When the reaction Ru(chd)(CO)3* + O* → Ru(cyclo[CH2CHCHCHCHCH])(CO)3* + OH* on Ru(0001) precovered with 5.0 O per nm² (1.59 nm² cell, chd: 1,3-cyclohexadiene) is calculated with optB88-vdW//rev-vdW-DF2 (remark: the same calculation in rev-vdW-DF2 missed its lab check on clean surfaces' barriers), the E$_{TS}$ − E$_{IS}$, with the reactants adsorbed separately as the initial state is 1.29 eV.

We ran rev-vdW-DF2 on the Mo(110) surface reaction step Al(CH$_3$)$_3$Br(s) + MoO$_2$Br(s) → Al(CH$_3$)$_2$Br(s) + MoO$_2$(CH$_3$)Br(s), with (s) denoting an adsorbed surface species (remark: this method missed its lab check; an adsorbate has partly split; a pose with a barely broken bond is lower; the path may rise further; only an estimate, as no saddle converged; a reactant or product has no intact minimum; further bonds break past the saddle) and found that its E$_{TS}$ − E$_{IS}$, with the reactants adsorbed separately as the initial state is 0.98 eV.